We ran HSE06 on B in place of Si at the interface of Er3Si5(11-21) on Si(001) (1.69×10¹⁴ per cm²) (remark: another sort of site lies lower; a lone dopant may differ; an idealized interface; the same calculation in r2SCAN failed its lab check) and found that its n-type SBH is 0.75 eV and its φB,p is 0.40 eV.

When the Zr3In/silicon(100) contact is calculated with r2SCAN with HSE06 band edges (remark: this method failed its lab check), the barrier height ΦBn is 0.24 eV and the barrier height ΦBp is 0.88 eV.

When the ZrNi2Ga/cadmium selenide (000-1) contact is calculated with r2SCAN, the specific interfacial energy is -0.36 J m⁻².

When the cubic ytterbium(111)/cubic calcium fluoride (111) interface is calculated with r2SCAN+rVV10 with HSE06 band edges (remark: this method failed a lab check: a barrier's change between two metals on one substrate), the barrier height ΦBn is 1.27 eV and the barrier height ΦBp is 8.23 eV.

When the zinc-blende beryllium telluride (110)/tetragonal copper indium sulfide (110) interface is calculated with r2SCAN+rVV10 (remark: this method missed its lab check), the electron barrier from the substrate into the film is 1.87 eV.

We ran r2SCAN+rVV10 on P-6m2 WC(10-10) on P-4m2 CdZnTe2(001) [zincblende (100)] (remark: this method failed a lab check: work of separation) and found that its work of separation is 0.81 J m⁻².

We ran r2SCAN on a crystalline HfNbC2/a-Al2O3 stack, with 2 interfacial O atoms per nm² (remark: a learned potential made the glass; this method failed its lab check) and found that its effective metal work function is 5.551 eV.

When Imma MgB7(011) on F-43m SiC(110) is calculated with r2SCAN+rVV10 with HSE06 band edges, the hole barrier from the film into the substrate is 1.00 eV and the electron barrier from the substrate into the film is 0.93 eV.